DFT results

formula & space group & case & functional & softest optical mode frequency at q = 0 (negative if unstable) [cm^-1] \\
\hline
trigonal WMoSTe₃ & P3m1 & [11̄00] axis strained uniaxially by +1.2% & rVV10 & 23.02 \\